First-principles data

## monolayer H-WTe2 on a polar monolayer of α-In2Se3, 2×2 on √3×√3 cells, rotated by 30°, the polar layer strained to fit
r²SCAN+rVV10 results
remark: not checked against measurements
biaxial strain of the α-In2Se3 layer: 1.51 %
magnitude of the electrostatic potential step across a lone α-In2Se3 layer on this lattice: 1.335 V
biaxial strain of the H-WTe2 layer: 0.00 %

## one layer of AlS, isostructural with monolayer GaSe, placed on one polar layer of α-In$_{2}$Se$_{3}$, 2×2 on √3×√3 cells, rotated by 30°, the polar layer strained to fit
r²SCAN+rVV10 results
remark: not checked against measurements
biaxial strain of the α-In2Se3 layer: 1.98 %
magnitude of the electrostatic potential step across a lone α-In2Se3 layer on this lattice: 1.325 V
biaxial strain of the GaSe-type AlS layer: 0.00 %

## monolayer H-MoTe2 on a polar monolayer of α-In2Se3, 2×2 on √3×√3 cells, rotated by 30°, the polar layer strained to fit
r²SCAN+rVV10 results
remark: not checked against measurements
biaxial strain of the α-In2Se3 layer: 1.38 %
biaxial strain of the H-MoTe2 layer: 0 %